Relaxed structures from a DFT study of these cases:
- N on O's site with added F near the interface of amorphous SiO2 on amorphous InGaZnO4 (model 2)
- N on O's site near the interface of amorphous SiO2 on amorphous InGaZnO4 (model 2)

They can include metastable forms and reference structures, such as a clean host or a free molecule. Learned potentials proposed many of the starting structures, and made any amorphous part.

A periodic cell (Ga20In20NO149Si35Zn20, charge +4, net moment 1 μB), relaxed in HSE06:
245
Lattice="11 0 0 0 11 0 0 0 26.7144" pbc="T T T"
In 8.285 5.867 0.012
O 1.445 7.144 0.032
Zn 8.957 1.287 0.128
O 6.995 1.56 0.096
Zn 10.622 3.638 0.462
O 7.169 4.069 0.522
O 6.625 7.061 0.637
O 6.884 9.61 0.842
Zn 5.927 0.258 0.928
O 9.778 10.747 1.026
Ga 2.597 10.763 0.985
Zn 2.933 7.951 1.069
O 9.984 7.977 1.241
Zn 2.358 2.896 1.529
Zn 0.152 6.466 1.608
O 4.266 0.107 1.733
O 9.51 2.584 1.723
O 0.879 4.419 1.845
O 1.63 9.339 1.785
O 3.98 6.633 1.867
O 1.712 1.136 1.991
O 9.029 5.478 2.033
Zn 10.748 1.013 2.133
In 8.628 9.324 2.081
In 7.849 3.599 2.527
In 5.833 6.848 2.579
O 3.518 3.659 2.756
O 6.622 2.112 3.272
In 2.878 5.539 3.26
O 1.228 6.944 3.294
O 7.607 7.766 3.278
Ga 4.491 10.372 3.434
In 0.004 3.745 3.586
Ga 1.639 8.779 3.625
Zn 4.759 2.545 3.741
O 6.743 5.278 3.704
Ga 8.594 6.133 3.761
O 3.506 8.894 3.847
O 6.242 10.217 3.757
O 8.707 10.567 3.834
O 0.085 1.768 3.99
Zn 1.835 0.934 4.1
O 3.739 0.82 4.303
O 9.16 4.21 4.351
Ga 7.153 0.767 4.479
O 0.823 10.169 4.604
O 4.3 6.413 4.667
Zn 7.588 9.035 4.723
Zn 10.088 0.373 4.948
O 1.527 4.668 4.914
O 9.64 6.905 5.012
O 4.497 3.734 5.311
Ga 5.675 5.216 5.348
In 0.505 6.495 5.591
Ga 3.708 7.907 5.648
O 1.8 8.102 5.68
O 8.542 1.469 5.76
O 5.984 0.984 5.904
Ga 2.782 3.666 5.951
O 2.229 1.911 6.135
In 8.889 3.473 6.306
In 4.014 0.411 6.375
O 6.353 6.645 6.445
O 4.651 9.332 6.39
O 6.832 4.107 6.517
O 7.889 9.3 6.526
Ga 0.901 9.663 6.532
O 10.762 0.201 6.875
Zn 6.117 2.444 7.133
O 10.756 3.147 7.234
Zn 6.213 8.51 7.22
Zn 8.579 0.418 7.418
Ga 0.825 1.651 7.35
O 2.383 10.373 7.382
O 3.754 7.208 7.53
O 1.026 6.159 7.636
O 3.106 4.171 7.68
Ga 7.225 5.668 7.698
O 10.742 8.505 7.669
O 8.955 5.016 7.8
Ga 8.904 8.653 7.919
O 4.723 1.424 8.151
Ga 2.77 5.866 8.226
Zn 10.85 4.741 8.313
In 3.609 9.108 8.526
O 7.477 1.773 8.677
O 7.871 7.337 8.773
Zn 3.444 2.624 8.9
O 8.455 10.175 8.88
O 1.634 1.882 9.001
O 5.7 9.345 9.055
Ga 0.45 7.53 9.18
O 6.858 4.894 9.38
In 6.049 0.422 9.523
O 10.48 6.044 9.778
O 2.207 8.123 9.762
Ga 8.677 5.511 9.917
O 9.993 1.2 10.112
O 2.451 5.679 10.062
Ga 8.467 2.209 10.201
O 3.315 10.448 10.285
Zn 9.608 10.306 10.41
Ga 0.687 1.722 10.524
O 4.144 3.576 10.471
Ga 5.491 4.866 10.578
In 6.766 8.144 10.583
O 10.857 8.764 10.561
O 5.06 6.685 10.652
N 4.216 0.335 10.773
O 9.082 3.839 10.78
Ga 3.307 6.994 11.149
Ga 2.578 4.243 11.204
O 8.121 6.584 11.391
O 7.291 1.353 11.455
O 1.117 3.227 11.546
In 1.619 9.572 11.457
O 8.48 9.297 11.644
O 1.014 0.54 11.867
O 4.13 0.508 12.029
Zn 10.449 4.249 12.196
O 5.886 9.153 12.213
O 6.091 4.404 12.283
In 9.892 7.764 12.287
O 2.985 8.277 12.4
O 3.11 5.326 12.612
O 0.017 6.024 12.673
Zn 7.142 2.762 12.843
In 7.297 10.553 12.824
In 7.419 5.798 13.183
O 0.415 8.981 13.254
In 4.239 9.69 13.394
In 1.304 1.61 13.632
O 8.555 4.114 13.683
In 4.521 4.353 13.849
Zn 1.476 6.088 13.798
O 10.813 3.05 14
O 8.642 7.234 14.005
O 2.387 10.638 14.003
O 8.667 0.366 14.076
O 5.779 2.593 14.221
O 5.66 6.142 14.303
O 5.704 10.929 14.271
O 2.787 2.929 14.373
Si 1.104 9.756 14.49
Si 9.624 3.704 14.897
O 0.115 10.992 14.972
Si 5.615 1.265 15.178
O 4.181 8.201 15.282
Si 9.498 10.759 15.296
O 2.406 6.288 15.362
Si 5.5 7.23 15.52
Si 8.376 7.883 15.469
O 6.777 8.213 15.532
O 9.319 9.17 15.488
O 1.556 8.785 15.672
O 10.161 4.927 15.841
O 4.184 1.361 15.936
Si 3.289 2.691 15.914
O 8.773 2.763 15.851
Si 2.712 7.706 16.013
O 4.261 4.028 16.123
O 6.711 1.217 16.33
O 9.153 0.391 16.729
O 8.668 6.871 16.66
Si 8.164 1.647 16.839
O 5.331 6.338 16.842
O 2.094 2.574 16.939
Si 9.637 5.694 17.203
Si 4.969 4.86 17.387
O 2.969 7.77 17.578
O 6.287 4.086 17.841
O 8.795 4.718 18.14
O 10.762 6.369 18.13
O 0.435 1.075 18.228
O 8.048 2.22 18.323
Si 1.696 2.081 18.432
O 3.885 4.93 18.551
Si 7.645 3.741 18.675
Si 2.805 8.127 19.145
O 2.91 1.287 19.171
O 1.274 3.4 19.236
O 9.903 9.971 19.255
O 3.24 9.651 19.414
Si 10.831 0.283 19.507
O 1.298 7.827 19.606
Si 0.056 6.808 19.68
O 3.752 7.147 19.989
Si 3.946 5.558 20.06
Si 2.718 10.989 20.153
O 7.487 3.868 20.254
O 9.96 1.341 20.376
O 9.884 7.642 20.428
O 1.131 10.855 20.386
O 0.336 5.461 20.542
Si 1.342 4.198 20.634
O 5.4 5.358 20.649
Si 9.411 9.174 20.608
O 2.824 4.784 20.908
O 7.825 9.178 20.963
Si 6.555 4.542 21.378
O 3.429 0.203 21.581
Si 9.444 0.769 21.798
O 1.032 3.12 21.8
O 9.957 10.183 21.822
O 7.83 0.676 21.892
O 5.693 10.042 22.136
O 5.865 3.359 22.229
O 7.38 5.597 22.238
Si 7.287 10.152 22.16
Si 4.446 10.83 22.766
O 10.046 1.74 22.939
Si 0.47 2.479 23.148
O 9.658 5.137 23.395
O 8.876 7.533 23.353
O 5.01 1.164 23.489
Si 8.292 6.021 23.478
Si 5.354 2.727 23.587
O 7.839 9.846 23.669
O 3.767 9.907 23.921
O 1.373 1.385 23.97
O 3.964 3.429 24.119
O 0.486 3.643 24.277
Si 8.881 8.804 24.339
O 0.979 6.173 24.358
Si 10.799 5.074 24.494
O 6.492 3.001 24.725
O 3.262 7.449 24.837
O 10.298 9.357 24.823
O 7.537 5.776 24.858
Si 4.006 8.868 25.119
O 5.598 8.622 25.343
Si 2.145 6.45 25.432
Si 1.16 1.423 25.571
Si 3.487 3.59 25.633
O 8.182 8.296 25.757
O 2.855 5.046 25.907
O 10.214 5.14 26.043
O 10.737 1.942 26.155
O 2.341 2.497 26.185
O 1.454 10.966 26.22
Si 6.353 3.006 26.327
Si 6.732 8.414 26.446
O 4.741 3.189 26.619
O 3.505 9.383 26.573
In 0.058 9.26 26.694

A periodic cell (Ga20In20NO149Si35Zn20, charge +4, net moment 1 μB), relaxed in HSE06:
245
Lattice="11 0 0 0 11 0 0 0 26.7144" pbc="T T T"
In 8.284 5.88 0.013
O 7.004 1.591 0.145
O 1.39 7.111 0.082
In 10.958 9.319 0.058
Zn 8.978 1.34 0.18
Zn 10.69 3.658 0.506
O 7.192 4.088 0.55
O 6.608 7.037 0.654
Zn 5.895 0.234 0.823
O 6.843 9.593 0.833
Ga 2.552 10.771 0.988
Zn 2.913 7.941 1.051
O 9.706 10.78 1.064
O 9.901 8.068 1.357
Zn 2.352 2.808 1.587
O 4.233 0.23 1.67
Zn 0.06 6.538 1.667
O 9.58 2.644 1.813
O 3.939 6.571 1.814
O 1.603 9.326 1.755
O 0.946 4.421 1.902
O 1.648 1.085 2.062
O 9.058 5.564 2.068
In 8.515 9.393 2.23
Zn 10.628 0.936 2.341
In 7.897 3.66 2.561
In 5.78 6.795 2.564
O 3.511 3.599 2.81
In 2.802 5.494 3.173
O 1.21 6.96 3.304
Ga 4.523 10.404 3.314
O 6.679 2.203 3.361
O 7.471 7.802 3.392
In 10.999 3.716 3.599
Ga 1.708 8.78 3.585
O 6.316 10.357 3.557
Zn 4.806 2.534 3.708
O 6.761 5.268 3.679
O 3.594 8.876 3.685
O 8.843 10.827 3.738
Ga 8.586 6.215 3.807
O 0.136 1.778 4.118
Zn 1.896 0.949 4.161
O 3.846 0.793 4.329
Ga 7.324 0.811 4.413
O 9.185 4.255 4.385
O 4.292 6.314 4.631
O 0.934 10.148 4.591
O 1.58 4.671 4.908
Zn 6.865 8.975 4.852
Zn 10.144 0.352 5.101
O 9.664 6.904 5.078
Ga 5.722 5.17 5.313
O 4.619 3.616 5.393
In 0.562 6.509 5.548
Ga 3.817 7.84 5.616
O 1.932 8.069 5.644
O 8.635 1.504 5.795
Ga 2.841 3.661 5.914
O 6.239 0.817 6.016
O 5.039 9.18 5.989
O 2.312 1.912 6.133
In 4.214 0.265 6.328
In 8.954 3.473 6.334
O 6.375 6.607 6.383
O 7.881 9.35 6.403
O 6.915 4.107 6.504
Ga 1.061 9.645 6.491
O 0.002 0.156 6.877
Zn 5.999 2.523 7
Zn 7.971 0.344 7.244
O 10.84 3.207 7.221
Ga 0.878 1.694 7.314
O 2.669 10.205 7.273
Zn 6.273 8.415 7.378
O 3.164 4.233 7.633
O 1.085 6.213 7.631
O 3.857 7.282 7.555
O 10.798 8.515 7.621
Ga 7.267 5.685 7.671
Ga 8.956 8.743 7.762
O 8.98 5.01 7.891
O 4.707 1.447 8.066
Ga 2.829 5.919 8.208
Zn 10.922 4.785 8.3
O 7.777 7.472 8.613
O 7.374 1.82 8.725
In 3.623 9.078 8.701
Zn 3.436 2.662 8.823
O 8.453 10.212 8.762
O 1.661 1.875 8.991
O 5.668 9.454 9.059
Ga 0.438 7.544 9.154
O 6.863 4.949 9.361
In 5.939 0.562 9.6
O 10.496 6.051 9.782
O 2.175 8.114 9.813
Ga 8.711 5.42 9.912
O 2.506 5.679 10.039
O 9.997 1.198 10.124
Ga 8.462 2.172 10.182
Zn 9.578 10.301 10.293
O 3.251 10.48 10.347
O 4.175 3.57 10.424
Ga 0.696 1.711 10.507
Ga 5.495 4.892 10.548
In 6.795 8.182 10.546
O 10.831 8.777 10.536
O 5.066 6.718 10.649
N 4.119 0.414 10.81
O 9.068 3.798 10.818
Ga 2.602 4.225 11.16
Ga 3.315 6.952 11.222
O 8.133 6.582 11.327
O 7.263 1.351 11.463
O 1.132 3.233 11.512
In 1.573 9.56 11.491
O 8.456 9.305 11.578
O 1.007 0.547 11.873
O 4.078 0.571 12.067
Zn 10.474 4.229 12.193
In 9.874 7.761 12.236
O 5.857 9.197 12.158
O 6.082 4.418 12.258
O 2.974 8.277 12.423
O 3.114 5.327 12.578
O 10.998 6.022 12.67
Zn 7.139 2.78 12.832
In 7.295 10.554 12.801
In 7.412 5.809 13.139
O 0.383 8.971 13.259
In 4.23 9.699 13.389
In 1.294 1.603 13.633
O 8.521 4.123 13.702
In 4.516 4.358 13.844
Zn 1.435 6.089 13.814
O 10.795 3.055 13.97
O 8.613 7.26 13.958
O 2.365 10.623 14.005
O 8.66 0.329 14.075
O 5.761 2.599 14.198
O 5.652 6.148 14.28
O 5.698 10.931 14.256
O 2.764 2.938 14.371
Si 1.083 9.743 14.497
Si 9.611 3.7 14.889
O 0.101 10.98 14.985
Si 5.603 1.271 15.159
O 2.409 6.278 15.347
O 4.174 8.197 15.278
Si 9.484 10.735 15.304
Si 8.364 7.872 15.444
Si 5.494 7.226 15.508
O 6.768 8.212 15.517
O 9.325 9.142 15.498
O 1.541 8.762 15.668
O 8.798 2.731 15.846
O 10.164 4.91 15.841
O 4.169 1.359 15.912
Si 3.274 2.69 15.909
Si 2.708 7.696 16.009
O 4.249 4.024 16.118
O 6.698 1.237 16.31
O 8.642 6.833 16.615
O 9.12 0.36 16.735
Si 8.154 1.636 16.834
O 5.329 6.326 16.825
O 2.086 2.557 16.94
Si 9.618 5.68 17.196
Si 4.96 4.854 17.384
O 2.963 7.759 17.573
O 6.272 4.074 17.84
O 8.775 4.706 18.134
O 10.728 6.374 18.126
O 0.423 1.063 18.238
O 8.036 2.21 18.317
Si 1.688 2.066 18.436
O 3.877 4.931 18.546
Si 7.629 3.728 18.678
Si 2.796 8.116 19.142
O 2.902 1.274 19.176
O 1.266 3.388 19.235
O 9.894 9.962 19.272
O 3.225 9.641 19.414
Si 10.821 0.274 19.522
O 1.288 7.809 19.596
Si 0.039 6.799 19.678
O 3.747 7.14 19.987
Si 3.936 5.551 20.06
Si 2.711 10.977 20.162
O 7.465 3.849 20.256
O 9.949 1.33 20.393
O 9.879 7.635 20.44
O 1.125 10.849 20.398
O 0.319 5.446 20.53
Si 1.329 4.188 20.634
Si 9.405 9.166 20.628
O 5.385 5.34 20.655
O 2.808 4.781 20.903
O 7.821 9.171 20.986
Si 6.543 4.529 21.389
O 3.426 0.189 21.589
Si 9.444 0.76 21.821
O 1.026 3.111 21.802
O 9.957 10.173 21.84
O 7.831 0.664 21.927
O 7.378 5.592 22.231
O 5.689 10.038 22.154
Si 7.283 10.141 22.187
O 5.86 3.358 22.26
Si 4.439 10.823 22.783
O 10.052 1.735 22.954
Si 0.474 2.48 23.161
O 9.639 5.11 23.409
O 8.876 7.512 23.37
O 4.999 1.16 23.504
Si 8.279 6.003 23.486
Si 5.345 2.723 23.618
O 7.828 9.819 23.695
O 3.761 9.896 23.936
O 1.376 1.395 23.992
O 3.958 3.422 24.156
O 0.497 3.652 24.279
O 0.941 6.184 24.38
Si 8.871 8.778 24.364
Si 10.78 5.066 24.51
O 6.483 2.991 24.758
O 7.518 5.752 24.86
O 3.211 7.456 24.887
O 10.277 9.338 24.867
Si 3.99 8.86 25.14
O 5.58 8.581 25.346
Si 2.093 6.447 25.473
Si 1.148 1.437 25.593
Si 3.48 3.597 25.67
O 8.165 8.245 25.772
O 2.818 5.041 25.922
O 10.197 5.122 26.061
O 10.731 1.984 26.165
O 2.347 2.485 26.226
O 1.416 10.975 26.233
Si 6.357 3.03 26.361
Si 6.713 8.386 26.456
O 3.522 9.399 26.598
O 4.747 3.232 26.656

A periodic cell (Ga20In20NO149Si35Zn20, charge +3), relaxed in HSE06:
245
Lattice="11 0 0 0 11 0 0 0 26.7144" pbc="T T T"
O 6.982 1.599 0.119
In 8.275 5.902 0.052
O 1.394 7.091 0.138
In 10.926 9.307 0.083
Zn 8.956 1.344 0.182
Zn 10.663 3.642 0.552
O 7.173 4.096 0.558
Zn 5.839 0.245 0.743
O 6.579 7.047 0.682
O 6.794 9.609 0.812
Ga 2.506 10.767 0.985
Zn 2.928 7.955 1.136
O 9.66 10.767 1.059
O 9.818 8.035 1.34
O 4.187 0.327 1.602
Zn 2.334 2.777 1.596
Zn 0.036 6.549 1.682
O 1.489 9.338 1.707
O 9.519 2.606 1.792
O 3.917 6.475 1.779
O 0.915 4.386 1.951
O 1.592 1.072 2.069
O 9.033 5.553 2.082
In 8.456 9.401 2.226
Zn 10.567 0.923 2.363
In 7.878 3.652 2.57
In 5.715 6.795 2.596
O 3.497 3.576 2.801
In 2.778 5.462 3.179
Ga 4.507 10.436 3.222
O 1.194 6.959 3.295
O 3.587 8.877 3.326
O 6.657 2.231 3.421
O 7.429 7.804 3.388
Ga 1.72 8.779 3.545
O 6.3 10.393 3.506
Zn 4.77 2.532 3.745
In 0.013 3.714 3.686
O 6.74 5.269 3.705
O 8.818 10.838 3.736
Ga 8.549 6.217 3.807
O 0.081 1.757 4.134
Zn 1.865 0.949 4.154
O 3.822 0.768 4.299
Ga 7.295 0.814 4.44
O 9.153 4.232 4.375
O 4.284 6.315 4.62
O 0.937 10.128 4.566
Zn 6.771 8.994 4.808
O 1.579 4.689 4.94
Zn 10.086 0.335 5.126
O 9.645 6.888 5.072
Ga 5.699 5.123 5.33
O 4.553 3.638 5.404
In 0.554 6.535 5.548
O 1.974 8.064 5.589
Ga 3.81 7.716 5.752
O 8.588 1.453 5.874
O 4.977 9.13 5.855
O 6.207 0.79 6.029
Ga 2.813 3.67 6.017
O 2.278 1.91 6.076
In 4.19 0.264 6.303
In 8.902 3.445 6.31
O 6.323 6.551 6.419
O 7.807 9.322 6.371
Ga 1.058 9.639 6.451
O 6.864 4.045 6.556
O 10.984 0.13 6.859
O 10.843 3.241 7.056
Ga 0.831 1.701 7.231
Zn 6.002 2.46 7.175
O 2.653 10.203 7.227
Zn 7.833 0.289 7.323
Zn 6.202 8.386 7.315
O 10.759 8.467 7.499
O 1.117 6.217 7.62
O 3.86 7.279 7.624
Ga 7.265 5.648 7.687
Ga 8.927 8.698 7.678
O 3.108 4.197 7.753
O 8.984 4.981 7.856
O 4.642 1.383 8.058
Zn 10.933 4.763 8.216
Ga 2.837 5.912 8.292
O 7.797 7.422 8.58
In 3.567 9.171 8.746
O 8.396 10.085 8.777
O 7.226 1.707 8.858
O 1.532 1.958 8.908
O 5.611 9.433 8.91
Zn 3.408 2.48 9.036
Ga 0.394 7.551 9.078
O 6.925 4.929 9.392
O 10.549 6.009 9.73
O 2.016 8.286 9.665
In 5.743 0.492 9.832
Ga 8.767 5.427 9.915
O 9.924 1.206 9.969
Ga 8.41 2.192 10.206
O 2.605 5.881 10.151
Zn 9.548 10.312 10.271
Ga 0.614 1.722 10.421
O 4.221 3.725 10.408
In 6.898 8.313 10.407
O 3.206 10.615 10.424
O 10.704 8.726 10.486
N 3.746 0.949 10.644
Ga 5.593 4.944 10.606
O 9.14 3.797 10.798
O 5.266 6.802 10.829
Ga 2.652 4.326 11.161
O 8.208 6.602 11.324
In 1.491 9.558 11.348
O 1.23 3.222 11.487
Ga 3.532 6.94 11.465
O 5.863 9.942 11.529
O 7.42 1.482 11.637
O 8.439 9.289 11.632
O 0.806 0.519 11.767
O 3.681 1.167 12.009
Zn 10.505 4.196 12.211
In 9.907 7.762 12.245
O 6.169 4.44 12.306
O 3.131 8.482 12.289
O 3.217 5.382 12.62
O 0.018 5.996 12.706
In 4.18 10.239 12.828
In 7.405 10.668 12.786
Zn 7.271 2.86 12.953
In 7.497 5.834 13.15
O 0.472 8.97 13.192
In 1.603 1.714 13.29
O 8.636 4.152 13.753
O 10.908 3.024 13.924
In 4.6 4.375 13.884
O 2.368 10.748 13.891
Zn 1.291 6.045 14.004
O 8.66 7.308 13.973
O 5.687 10.97 14.107
O 8.711 0.112 14.215
O 5.841 2.626 14.249
O 5.756 6.136 14.339
O 2.863 3.026 14.37
Si 1.164 9.781 14.432
Si 9.739 3.619 14.895
Si 5.642 1.249 15.119
O 0.149 10.86 15.088
O 2.403 6.239 15.405
O 4.247 8.106 15.373
Si 9.582 10.579 15.434
Si 8.421 7.8 15.51
O 1.69 8.772 15.547
Si 5.567 7.205 15.581
O 6.845 8.192 15.6
O 9.445 8.993 15.726
O 8.882 2.629 15.806
O 4.209 1.346 15.871
Si 3.328 2.692 15.906
O 10.306 4.788 15.901
Si 2.779 7.68 16.004
O 6.759 1.126 16.244
O 4.317 4.007 16.157
O 8.636 6.62 16.561
O 9.167 0.28 16.82
Si 8.202 1.553 16.806
O 2.149 2.546 16.946
O 5.432 6.287 16.897
Si 9.675 5.569 17.217
Si 5.02 4.824 17.423
O 2.911 7.744 17.591
O 6.319 4.024 17.881
O 10.721 6.362 18.145
O 0.456 1.062 18.246
O 8.864 4.585 18.174
O 8.033 2.133 18.288
Si 1.729 2.057 18.433
O 3.912 4.897 18.566
Si 7.671 3.647 18.697
O 2.931 1.257 19.188
O 1.307 3.38 19.235
Si 2.794 8.096 19.155
O 9.925 9.947 19.287
O 3.225 9.62 19.441
Si 10.84 0.272 19.522
O 1.295 7.786 19.644
Si 0.041 6.784 19.697
O 3.767 7.124 19.985
Si 3.962 5.536 20.067
Si 2.724 10.966 20.178
O 7.489 3.781 20.277
O 9.952 1.323 20.386
O 1.136 10.856 20.415
O 0.322 5.423 20.538
O 9.88 7.624 20.458
Si 1.35 4.178 20.636
Si 9.419 9.161 20.64
O 5.416 5.319 20.654
O 2.825 4.781 20.915
O 7.83 9.173 20.991
Si 6.553 4.479 21.392
O 3.437 0.181 21.606
Si 9.448 0.761 21.818
O 1.041 3.101 21.8
O 7.834 0.663 21.923
O 9.963 10.175 21.85
O 5.829 3.317 22.245
O 5.694 10.033 22.174
Si 7.289 10.141 22.194
O 7.376 5.528 22.26
Si 4.439 10.81 22.807
O 10.049 1.748 22.943
Si 0.474 2.486 23.161
O 9.633 5.11 23.438
O 8.827 7.502 23.369
O 4.997 1.144 23.539
Si 8.262 5.983 23.512
Si 5.327 2.715 23.625
O 7.837 9.829 23.701
O 1.367 1.396 23.991
O 3.748 9.887 23.952
O 3.935 3.409 24.154
O 0.501 3.659 24.276
O 0.913 6.194 24.427
Si 8.851 8.761 24.376
Si 10.769 5.059 24.544
O 6.469 3.018 24.749
O 7.512 5.745 24.893
O 3.175 7.455 24.901
O 10.268 9.289 24.879
Si 3.961 8.849 25.163
O 5.551 8.557 25.342
Si 2.074 6.446 25.516
Si 1.131 1.439 25.593
Si 3.462 3.591 25.673
O 8.127 8.243 25.774
O 2.804 5.032 25.923
O 10.18 5.099 26.09
O 10.714 1.987 26.159
O 2.332 2.481 26.229
O 1.4 10.974 26.214
Si 6.346 3.047 26.356
Si 6.677 8.379 26.464
O 4.735 3.234 26.647
O 3.512 9.386 26.627

A periodic cell (Ga20In20NO149Si35Zn20, charge +2, net moment 1 μB), relaxed in HSE06:
245
Lattice="11 0 0 0 11 0 0 0 26.7144" pbc="T T T"
O 6.983 1.596 0.088
In 8.304 5.927 0.086
O 1.401 7.09 0.129
In 10.933 9.272 0.069
Zn 8.956 1.315 0.176
O 7.181 4.099 0.549
Zn 10.648 3.614 0.559
O 6.585 7.056 0.677
Zn 5.841 0.261 0.752
O 6.786 9.617 0.805
Ga 2.496 10.748 0.988
O 9.665 10.728 1.039
Zn 2.937 7.943 1.157
O 9.789 7.974 1.276
O 4.183 0.31 1.598
Zn 2.3 2.759 1.605
Zn 0.041 6.521 1.684
O 1.47 9.319 1.702
O 9.494 2.561 1.764
O 3.927 6.444 1.757
O 0.906 4.349 1.945
O 1.577 1.046 2.062
O 9.05 5.524 2.091
In 8.459 9.372 2.212
Zn 10.539 0.896 2.376
In 7.881 3.63 2.566
In 5.717 6.782 2.599
O 3.505 3.549 2.775
In 2.796 5.437 3.17
Ga 4.516 10.409 3.214
O 1.202 6.934 3.276
O 3.588 8.852 3.269
O 6.659 2.19 3.388
O 7.449 7.782 3.378
Ga 1.722 8.753 3.549
O 6.309 10.364 3.504
Zn 4.774 2.496 3.715
In 0.031 3.711 3.72
O 6.75 5.247 3.697
O 8.837 10.829 3.71
Ga 8.559 6.189 3.82
Zn 1.863 0.922 4.149
O 0.082 1.742 4.129
O 3.823 0.734 4.293
Ga 7.301 0.792 4.432
O 9.148 4.212 4.376
O 4.3 6.295 4.605
O 0.938 10.107 4.565
Zn 6.785 8.961 4.806
O 1.615 4.666 4.936
Zn 10.091 0.319 5.126
O 9.654 6.878 5.082
Ga 5.712 5.098 5.322
O 4.577 3.6 5.37
In 0.567 6.505 5.551
O 1.99 8.043 5.563
Ga 3.823 7.681 5.759
O 4.981 9.105 5.845
O 8.59 1.436 5.861
O 6.213 0.766 6.026
Ga 2.844 3.623 5.991
O 2.284 1.872 6.071
In 4.192 0.234 6.304
In 8.905 3.427 6.318
O 6.32 6.536 6.417
O 7.835 9.294 6.361
Ga 1.06 9.62 6.452
O 6.865 4.03 6.56
O 10.992 0.121 6.857
O 10.856 3.24 7.048
Ga 0.835 1.694 7.235
Zn 6.003 2.439 7.174
O 2.651 10.166 7.244
Zn 7.842 0.273 7.318
Zn 6.229 8.381 7.31
O 10.813 8.463 7.542
O 1.125 6.198 7.629
O 3.845 7.253 7.624
O 3.168 4.143 7.722
Ga 7.259 5.634 7.692
Ga 8.961 8.672 7.675
O 8.974 4.95 7.881
O 4.64 1.363 8.054
Zn 10.921 4.759 8.23
Ga 2.85 5.843 8.25
O 7.819 7.407 8.577
In 3.579 9.143 8.752
O 8.429 10.074 8.755
O 7.226 1.705 8.864
O 1.531 1.963 8.915
O 5.625 9.431 8.902
Zn 3.417 2.468 9.043
Ga 0.45 7.529 9.122
O 6.906 4.948 9.409
O 10.537 6.019 9.742
In 5.735 0.485 9.823
O 2.143 8.166 9.828
Ga 8.748 5.45 9.925
O 9.916 1.229 9.961
O 2.548 5.768 10.087
Ga 8.402 2.215 10.211
Zn 9.573 10.323 10.246
Ga 0.605 1.733 10.426
O 4.239 3.696 10.443
In 6.889 8.317 10.403
O 3.172 10.608 10.394
O 10.777 8.757 10.487
N 3.733 0.927 10.64
Ga 5.551 4.992 10.604
O 5.165 6.838 10.743
O 9.121 3.824 10.822
Ga 2.66 4.293 11.172
O 8.186 6.637 11.336
Ga 3.386 7.037 11.273
In 1.507 9.602 11.416
O 1.22 3.214 11.511
O 5.865 9.937 11.546
O 8.469 9.32 11.615
O 7.428 1.517 11.662
O 0.777 0.541 11.788
O 3.659 1.126 12.008
Zn 10.509 4.237 12.208
In 9.909 7.799 12.249
O 6.137 4.517 12.318
O 3.111 8.482 12.357
O 3.15 5.431 12.593
O 0.024 6.041 12.687
In 7.419 10.693 12.774
Zn 7.233 2.921 12.938
In 4.189 10.225 12.865
In 7.49 5.881 13.171
O 0.453 9.005 13.24
In 1.587 1.743 13.297
O 8.611 4.194 13.782
Zn 1.444 6.102 13.849
O 10.886 3.049 13.92
In 4.563 4.463 13.875
O 2.351 10.783 13.918
O 8.656 7.357 13.992
O 5.693 0.018 14.104
O 8.698 0.064 14.249
O 5.811 2.686 14.244
O 2.846 3.073 14.371
O 5.752 6.191 14.37
Si 1.155 9.814 14.473
Si 9.728 3.643 14.897
Si 5.631 1.303 15.104
O 0.138 10.881 15.147
O 2.459 6.285 15.349
O 4.268 8.179 15.425
Si 8.431 7.818 15.538
Si 9.573 10.574 15.477
Si 5.572 7.253 15.615
O 1.7 8.81 15.584
O 6.859 8.226 15.651
O 8.888 2.633 15.808
O 9.467 8.991 15.802
O 4.198 1.385 15.861
Si 3.323 2.733 15.899
O 10.303 4.785 15.927
Si 2.792 7.709 16.004
O 6.739 1.181 16.241
O 4.306 4.046 16.167
O 8.627 6.615 16.571
Si 8.186 1.576 16.807
O 9.131 0.288 16.85
O 2.15 2.572 16.948
O 5.422 6.325 16.926
Si 9.674 5.575 17.226
Si 5.014 4.854 17.43
O 2.889 7.718 17.6
O 6.318 4.06 17.886
O 0.461 1.073 18.241
O 8.867 4.605 18.205
O 10.722 6.374 18.151
O 8.019 2.158 18.291
Si 1.732 2.071 18.428
O 3.915 4.91 18.584
Si 7.663 3.67 18.704
O 2.932 1.267 19.185
O 1.31 3.39 19.238
Si 2.785 8.098 19.155
O 9.934 9.951 19.279
O 3.215 9.627 19.426
Si 10.841 0.282 19.514
Si 0.037 6.789 19.703
O 1.291 7.793 19.663
O 3.763 7.14 19.998
Si 3.958 5.552 20.083
Si 2.723 10.973 20.171
O 7.473 3.793 20.285
O 9.949 1.33 20.373
O 1.135 10.869 20.412
O 0.316 5.427 20.543
O 9.874 7.63 20.459
Si 1.347 4.184 20.641
Si 9.418 9.17 20.631
O 5.41 5.342 20.681
O 2.818 4.796 20.926
O 7.828 9.187 20.973
Si 6.539 4.48 21.407
O 3.439 0.178 21.599
Si 9.444 0.77 21.806
O 1.042 3.099 21.796
O 9.96 10.185 21.839
O 7.83 0.675 21.904
O 5.804 3.307 22.234
O 5.694 10.035 22.166
Si 7.288 10.151 22.181
O 7.363 5.509 22.296
Si 4.437 10.806 22.806
O 10.045 1.754 22.933
Si 0.475 2.483 23.16
O 9.639 5.12 23.443
O 8.804 7.508 23.356
O 4.997 1.137 23.539
Si 8.263 5.983 23.532
Si 5.318 2.711 23.625
O 7.847 9.846 23.682
O 3.744 9.878 23.944
O 1.365 1.387 23.98
O 3.925 3.398 24.151
O 0.503 3.657 24.268
O 0.918 6.187 24.424
Si 8.847 8.767 24.364
Si 10.773 5.055 24.552
O 6.468 3.032 24.732
O 7.538 5.756 24.924
O 3.179 7.443 24.882
O 10.274 9.274 24.858
Si 3.955 8.839 25.16
O 5.546 8.555 25.332
Si 2.08 6.439 25.513
Si 1.133 1.422 25.587
Si 3.46 3.58 25.675
O 8.115 8.272 25.757
O 2.805 5.023 25.916
O 10.713 1.969 26.139
O 10.191 5.084 26.094
O 2.332 2.467 26.22
O 1.408 10.957 26.2
Si 6.356 3.054 26.345
Si 6.67 8.386 26.458
O 4.743 3.229 26.634
O 3.501 9.367 26.621
